Calculated properties

At the r2SCAN on HSE06 geometries level, Mg on the Hf site neighboring an O vacancy (Mg_Hf–V_O) in monoclinic hafnium dioxide (space group P2₁/c) (charge +1, spin 1/2, on the O site with 3 Hf at a mean 2.08 Å, about C1 symmetry, nucleus: O with 1 Mg at 2.18 Å and 2 Hf at 2.18 to 2.28 Å, with the most spin) (remark: this charge is never the stable one) shows an eQV_zz/h at the ¹⁷O nucleus of -12.6 MHz and a spin density integrated over the atom's Voronoi cell of 0.747 electrons.
At the r2SCAN on HSE06 geometries level, As on the Si site neighboring B on the Si site (As_Si–B_Si) in α-quartz silicon dioxide (space group P3₂21) (charge -1, spin 1/2, about C1 symmetry, nucleus: O with 1 Si at 1.61 Å and 1 As at 1.75 Å, 1.75 Å from the atom with the most spin) (remark: this charge is never the stable one) shows an eQV_zz/h at the ¹⁷O nucleus of -7.40 MHz and a spin density integrated over the atom's Voronoi cell of 0.039 electrons.